DFT results

Calculations on Al diffusion along the Σ7 (111) twist grain boundary in fcc Cu with r²SCAN (remark: this method missed its lab check) yield a segregation energy from its most stable site in bulk Cu (negative if bound) of -0.07 eV. With RPBE, we obtain for Mn diffusion along the coincidence interface of Cu(111) with C-terminated 3C-SiC(-1-1-1) (13:9 surface unit cells, twist angle 13.9°, in-plane strain in SiC of -1.4% and -1.4%) (remark: the same calculation in r2SCAN missed its lab check; an idealized interface) a segregation energy from its most stable site in bulk Cu (negative if bound) of -0.61 eV. Calculations on interfacial diffusion of H at the Cu(111)/TaN(0001) coincidence interface with Ta-terminated WC-type TaN (4:3 surface unit cells, twist angle 30°, in-plane strain in TaN of -0.6% and -0.6%) with r²SCAN (remark: this method missed its lab check; an idealized interface) yield a segregation energy from its most stable site in bulk Cu (negative if bound) of -0.62 eV.